Within WC, cubic Sc3SiO in Pm-3m, cubic is found to have a density of states N(E) averaged over approximately E_F ± 0.4 eV of 0.857 states/eV per atom and a highest zone-center phonon frequency of the computed cell of 544.1 1/cm.
orthorhombic CaScGe2 in Amm2, orthorhombic was studied in MACE-MPA-0 (machine-learned potential), where its G_VRH equals 44.61 GPa, its polycrystalline Young's modulus (Hill) equals 110.5 GPa, its Voigt-Reuss-Hill Poisson ratio ν_VRH equals 0.239, its isotropic aggregate V_P equals 5.450 km s⁻¹, its polycrystalline transverse sound velocity equals 3.192 km s⁻¹ and its elastic Debye temperature θ_D equals 377.0 K.